Calculated properties

- gas-phase dissociative ionization e⁻ + GaMe(Me-amd) → GaMe + Me-amd⁺ (rearranged) + 2 e⁻, Me-amd: N,N'-dimethylacetamidinato: CCSD(T)//ωB97X-D3(BJ) (remark: not checked against measurements) 0 K thermochemical threshold energy 10.56 eV
- intermediate of the gas-phase reaction CoCp2 + Si(OH)3(Si(OH)3) → Co(Si(OH)3)Cp + Si(OH)3(cyclo[CHCHCHCHCH]), doublet, whose only reacting bonds are the old Co-C and the new Co-Si; second reactant: a molecular model of an oxygen vacancy, which is an Si-Si bond; surface modeled: silica: PBE0-D3(BJ)//ωB97X-D3(BJ) (remark: not checked against measurements) ΔH_298 with respect to the isolated reactants 30.6 kJ mol⁻¹
- monoclinic ZrO2 [P21/c], Ru on Zr's site, charge -1, spin 1/2, about C1 symmetry, nucleus: Zr with 7 O at 2.05 to 2.27 Å, 3.17 Å from the atom with the most spin: DD-PBE0 on HSE06 geometries Voronoi spin population of the atom 0.001 electrons
- surface-hydroxylated α-Al2O3(0001) with bridge-bonded OH at an areal density of 15.3 nm⁻², band of the bend of OH bonded to two Al (mixed with the Mo-F stretch of F bonded to Mo; the 4th highest in wavenumber of 4 such; one mode per cell) at the reacting site before the step O-H* + O-MoF5* → (O)2MoF4* + HF (earlier: MoF6 binds at O-H and loses F as HF), simulation cell of 1.4 nm²: r2SCAN+rVV10 (remark: not checked against measurements; less sure, as it couples to atoms that were held) IR intensity per cell with the field normal to the surface 0.5 km/mol
- clean amorphous InGaZnO4 surface, N atom (in C9H17N2Zr; bonded to 2 C and Zr, and to Zn of the surface; one of 2 alike) of reacted ZrCp(NMe2)3 (split into C9H17N2Zr (on O and Zn) and C2H6N (on Ga)), surface concentration Γ = 0.86 nm⁻²: HSE06 ΔSCF on r2SCAN+rVV10 geometries (remark: not checked against measurements; one small patch, and a learned potential made the glass; other products may be lower) nitrogen 1s core-level binding-energy shift relative to gas-phase CpZr(NMe2)3 N bonded to 2 C and Zr, averaged over 3 atoms 1.96 eV
- H loss from cyclo[CCHCH2CH2CHCHCH2CH]* to the surface, giving cyclo[CCH2CH2CHCCHCH2CH]* + H*, on Pt(111): optB88-vdW//rev-vdW-DF2 (remark: not checked against measurements) ΔEr (each adsorbed species calculated separately) -0.15 eV
- Ta(NtBu)(NEt2)3 adsorbed on fluorinated bixbyite In2O3(111), with 3.4 bridging F per nm², undissociated, 0.56 molecules/nm²: r2SCAN+rVV10 (remark: a bond of the surface opens) surface distortion energy 2.78 eV, energy cost of distorting the adsorbate from its free geometry to its adsorbed geometry 2.26 eV, interaction energy between the deformed adsorbate and the deformed surface -6.86 eV, non-local van der Waals contribution to the adsorption energy -1.38 eV
- alpha-cristobalite SiO2 (101) surface carrying 4.9 × 10¹⁴ single silanols/cm², band of the Si-O stretch of OH bonded to Si (mixed with the motion of the slab's own bonds; bend of OH bonded to Si; 7 modes per cell) at the reacting site after the step O-H* + RuCpEt(CO)2 → O-Ru(C5H5)(CO)2* + C2H6, simulation cell of 1.6 nm²: r2SCAN+rVV10 (remark: not checked against measurements; the product may have lower forms) IR intensity per cell with the field normal to the surface 370 km/mol
- w-aluminum nitride, Al vacancy neighboring a Zn-for-Al substitution, spin state with total moment 2 μB for defect charge 0 and 3 μB for defect charge -1: DFT-r2SCAN (remark: the spin is unsure; may be a broken-symmetry spin state; this method missed its lab check) (0/-1) charge transition level above the VBM 0.89 eV, (0/-1) charge transition level below the CBM 4.02 eV
- 4H-silicon carbide, Sc-for-Si substitution neighboring a Be-for-Si substitution, 4H polytype, charge -2, spin 1/2, on the hexagonal site of Si and the quasi-cubic site of Si, about Cs symmetry, nucleus: C with 3 Si at 1.87 to 1.88 Å, 1 Be at 1.92 Å and 1 Sc at 2.79 Å, 3.2 Å from the atom with the most spin: r2SCAN on HSE06 geometries Voronoi spin population of the atom 0.024 electrons
- bare NiAl(110), ordered monolayer of the thiol C6HF5S (R-SH → RS* + ½ H2, R = pentafluorophenyl), 3.46 molecules per nm², 2 per cell: rev-vdW-DF2 (remark: this kind of calculation missed its lab check; such changes were mostly too negative) work function change upon coating 0.26 eV
- amorphous In-Ga-O with In:Ga = 1:2, O atom (bonded to 1 In and 2 Ga; 3.16 Å from the defect) at an O vacancy (charge 0; the missing O was bonded to 2 In and 1 Ga; nearest metals Ga at 1.4 Å, In at 2.1 Å, In at 2.5 Å, Ga at 2.9 Å and Ga at 3.3 Å): DFT-r2SCAN (remark: such values missed their lab check; a learned potential made the glass) ¹⁷O quadrupole coupling constant (C_Q) 5.77 MHz, EFG asymmetry parameter η 0.73
- hexagonal cadmium sulfide [#186], wurtzite, (10-10)[-12-10] shear, all other stress components relaxed: DFT-r2SCAN min. Cd-S distance at max. stress (neighbors defined at zero strain) 2.53 Å, longest Cd-S distance at maximum stress among pairs that are neighbours in the undeformed lattice 2.59 Å
- amorphous In-Ga oxide (In:Ga = 2:1), In atom (with a share of the trapped electrons; neighbours O at 2.11, 2.12 and 2.15 Å; nearest metal In at 2.75 Å; 1.8 Å from the defect) at an O vacancy (charge 0; the missing O was bonded to 4 In; nearest metals In at 1.8 Å, In at 2.1 Å, In at 2.3 Å, In at 2.7 Å and Ga at 3.7 Å): LAK ΔSCF on r2SCAN geometries (remark: not checked against measurements; a learned potential made the glass) In 3d core-level shift (CLS) from the mean In binding energy in the pristine film -0.02 eV
- a-In-Ga-Zn-O (In:Ga:Zn = 1:2:1) containing an F_i defect, mean value over the sites: DFT-HSE06 (remark: a learned potential made the glass; not checked against measurements; a lower hop is often missed; one hop doesn't show how mobile it is) lowest single-jump migration energy of F (charge -1) 0.93 eV
- H interstitial near the o-Hf0.5Zr0.5O2(100)/a-SiO2 interface, 1.8 Å deep in the amorphous SiO2 measured from interface #1, number of bonds: 1 to O for charge +1 e, 1 to Si for charge -1 e: DFT-HSE06 (remark: one site in one model) M_tot (spin) for charge state -1 0.00 μ_B, minimum bond length at the H atom (H–Si bond), charge state -1 1.469 Å, IAO partial charge on H (charge state -1) -0.17 e
- tetragonal hafnium silicate [#141], Fe-for-Hf substitution, spin state with total moment 6 μB for defect charge 0 and 5 μB for defect charge -1: DD-r2SCAN (remark: the spin is unsure; such values missed their lab check) vertical PL energy, conduction band electron captured by the defect at q = 0 5.65 eV, vertical optical ionization energy, hole to the valence band, initial charge state 0 2.94 eV
- amorphous In-Ga-O with In:Ga = 1:5, In atom (bonded to 6 O; 2.77 Å from the defect) at an O vacancy holding two H (charge +2; as one H on metal and a hydroxyl; the missing O was bonded to 1 In and 2 Ga; nearest metals Ga at 1.8 Å, Ga at 1.9 Å, In at 2.3 Å, Ga at 3.1 Å and Ga at 3.3 Å): DFT-r2SCAN (remark: such values missed their lab check, which had only other elements; a learned potential made the glass) ¹¹⁵In quadrupole coupling C_Q (eQV_zz/h) 221 MHz, EFG asymmetry parameter η 0.86
- alpha-gallium nitride, Sn-for-Ga substitution neighboring a Ca-for-Ga substitution, charge 0, atom: Sn with 4 N at 2.00 to 2.06 Å, part of the defect: DFT-r2SCAN QTAIM atomic charge of Sn in the ground state 1.99 e
- rutile titanium dioxide [#136], Cr-for-Ti substitution, spin state with total moment 2 μB for defect charge 0 and 3 μB for defect charge -1: DD-r2SCAN (remark: depends on the cell's size; the host also self-traps holes; such values missed their lab check) Eem^vert (h⁺ capture, initial q = -1) 0.13 eV, vertical optical ionization energy, hole to the valence band, initial charge state 0 2.08 eV
- decomposition of MoF* to Mo* and F* on the (110) surface of Mo3Si, Si-terminated and precovered with 14.8 Si per nm², A = 1.35 nm²: optB88-vdW//rev-vdW-DF2 (remark: the same calculation in rev-vdW-DF2 missed its lab check on clean surfaces' barriers; the surface itself rearranges; the layer rearranges into a higher form than its reference, and a lower one may exist; an adsorbed state may be short-lived; the layer has a lower arrangement that the search missed; the barrier may be too high, as the path starts above the reactants' lowest state; the saddle has no imaginary mode on a rigid slab; a lower path, on which other bonds change too, may exist) reverse reaction barrier with respect to separately adsorbed products 0.97 eV
- cubic platinum dialuminide [#225], Mn-for-Pt substitution: PBEsol on r2SCAN geometries (remark: not checked against measurements) heat of solution of manganese (references: bulk Mn and bulk Pt) 3.37 eV
- amorphous 1:1:2 indium-gallium-zinc oxide, O atom (bonded to 1 In, 1 Ga and 1 Zn; 2.98 Å from the defect) at interstitial H (charge -1; as H on metal; nearest metals Zn at 1.7 Å, In at 2.0 Å, In at 2.8 Å, Zn at 3.1 Å and Ga at 3.4 Å): HSE06 on r2SCAN geometries (remark: such values missed their lab check; a learned potential made the glass; usually not the lowest form at this charge) ¹⁷O quadrupole coupling constant (C_Q) 5.65 MHz
- monoclinic gallium oxide, Se-for-O substitution, O site with 4 Ga ligands, mean bond length 2.01 Å, net spin moment 0 μB when the charge is +4 and 1 μB when it is +3, metastable geometry at charge +3: DFT-r2SCAN (remark: it has rearranged away from the named sites; one charge is never the lowest (negative U); an unsure charge correction; the host also self-traps holes; from an extrapolated curve; such barriers missed their lab check, and real ones can be far lower) activation barrier for capture of a hole at charge +3, Marcus model 0.04 eV